Calculated properties

a-Ti30W45N25, quenched from the melt
functional: PBEsol
remark: its elements have begun to separate, so it may depend on the cell's size; a learned potential made the glass
N–N distance of closest approach: 2.48 Å
shortest d(N–Ti): 1.87 Å
shortest d(N–W): 1.92 Å
Ti–Ti distance of closest approach: 2.59 Å
shortest d(Ti–W): 2.49 Å
W–W distance of closest approach: 2.44 Å

a-Ta36Ti54N10, quenched from the melt
functional: PBEsol
remark: a learned potential made the glass
N–N distance of closest approach: 2.68 Å
shortest d(N–Ta): 2.02 Å
shortest d(N–Ti): 1.96 Å
Ta–Ta distance of closest approach: 2.53 Å
shortest d(Ta–Ti): 2.48 Å
Ti–Ti distance of closest approach: 2.41 Å

a-Ti60N15O25, quenched from the melt
functional: PBEsol
remark: a learned potential made the glass
N–N distance of closest approach: 2.55 Å
shortest d(N–O): 2.41 Å
shortest d(N–Ti): 1.92 Å
O–O distance of closest approach: 2.39 Å
shortest d(O–Ti): 1.88 Å
Ti–Ti distance of closest approach: 2.51 Å

a-Ta72C18N10, quenched from the melt
functional: PBEsol
remark: a learned potential made the glass
N–N distance of closest approach: 2.53 Å
shortest d(N–C): 2.51 Å
shortest d(N–Ta): 1.95 Å
C–C distance of closest approach: 2.59 Å
shortest d(C–Ta): 2.02 Å
Ta–Ta distance of closest approach: 2.55 Å